| crystal | system | theory | remark | weakening of adsorption relative to the clean surface (positive if weaker) [eV] |
|---|---|---|---|---|
| atomic H adsorbed on Ni/Si-terminated NiSi(111) precovered with 1.9 (EtCp) per nm² | 1.54 nm² cell | RPBE//rev-vdW-DF2 | the same calculation in rev-vdW-DF2 missed its lab check on clean surfaces; the clean surface's cell may differ in width | -0.03 |
| N₂O adsorbed on the Rh(111) surface with 1.9 preadsorbed EtCp ligands per nm² | 1.57 nm² cell | r²SCAN+rVV10//rev-vdW-DF2 | the same calculation in rev-vdW-DF2 missed its lab check on clean surfaces; the slab's lower magnetic state isn't used; the clean surface's cell may differ in width | -0.27 |
| atomic Cl adsorbed on Si-terminated C54-TiSi2(111) precovered with 1.7 C6H6 per nm² | 1.82 nm² cell | RPBE//rev-vdW-DF2 | the same calculation in rev-vdW-DF2 missed its lab check on clean surfaces; the clean surface's cell may differ in width | -0.06 |
| SiHCl₃ adsorbate on CoSi₂(111) (Si termination) precovered with diisopropylacetamidinate at 1.3 nm⁻² | 1.49 nm² cell, iPr-amd: N,N'-diisopropylacetamidinate | optB88-vdW//rev-vdW-DF2 | the same calculation in rev-vdW-DF2 missed its lab check on clean surfaces; the clean surface's cell may differ in width | -0.08 |
| Al(CH3)2 adsorbed on Al-terminated RuAl(100) precovered with 2.5 acac per nm² | 1.61 nm² cell, acac: acetylacetonate | r²SCAN+rVV10//rev-vdW-DF2 | the same calculation in rev-vdW-DF2 missed its lab check on clean surfaces; the clean surface's cell may differ in width | -0.37 |
| H₂ adsorbate on Ru(101̄5) predosed with 1.8 dmbd per square nanometre | 1.69 nm² cell, dmbd: 2,3-dimethylbutadiene | rev-vdW-DF2 | this method missed its lab check on clean surfaces; an adsorbed state may be short-lived; it may split as it lands; the clean surface's cell may differ in width | 0.06 |
| Ti(CH3NCH2)(N(CH3)2) adsorbed on Al-terminated Al3Ti(110) precovered with 8.6 C per nm² | 1.4 nm² cell | rev-vdW-DF2 | this method missed its lab check on clean surfaces; the surface itself rearranges; the layer rearranges into a higher form than its reference, and a lower one may exist; the program warned about an electronic state; the layer has a lower arrangement that the search missed; may include a further rebuilding of the surface | -1.28 |
| Ni(CH2CHCH2)Cp adsorbed on Ni-terminated δ-Ni2Si(100) (axes b < a < c) precovered with 13.4 Si per nm² | 1.05 nm² cell | rev-vdW-DF2 | this method missed its lab check on clean surfaces; it binds differently on the clean surface | 0.99 |
| MoH2(EtCp)2 adsorbed on Mo(110) precovered with 1.7 (EtCp) per nm² | 1.75 nm² cell | RPBE//rev-vdW-DF2 | the same calculation in rev-vdW-DF2 missed its lab check on clean surfaces; an adsorbate's ring lies on the surface, and has nearly left its metal; it may split as it lands | 1.73 |
| CHOH adsorbed on a (111) iridium surface already carrying 3.1 acetylacetonate groups per square nanometer | 1.61 nm² cell, acac: acetylacetonate | r²SCAN+rVV10//rev-vdW-DF2 | the same calculation in rev-vdW-DF2 missed its lab check on clean surfaces; the layer rearranges into a lower form than its reference; the layer has a lower arrangement that the search missed; the search may have missed a lower arrangement of the layer; the clean surface's cell may differ in width | 0.98 |
| AlH(CH3) adsorbed on Al/Ir-terminated IrAl(110) precovered with 9.8 F per nm² | 1.02 nm² cell | RPBE//rev-vdW-DF2 | the same calculation in rev-vdW-DF2 missed its lab check on clean surfaces; the surface itself rearranges; the layer rearranges into a higher form than its reference, and a lower one may exist; a bond is so stretched that an adsorbate may be little more than its pieces; the layer has a lower arrangement that the search missed; the search may have missed a lower arrangement of the layer; may include a further rebuilding of the surface | -1.24 |
| SiH₃SiHSiH₃ on IrSi(011) (axes b < a < c), Si termination, precovered with 8.9 Cl per nm² | 1.57 nm² cell | r²SCAN+rVV10//rev-vdW-DF2 | the same calculation in rev-vdW-DF2 missed its lab check on clean surfaces; the layer rearranges into a higher form than its reference, and a lower one may exist; an adsorbate has partly split; an adsorbed state may be short-lived | 1.87 |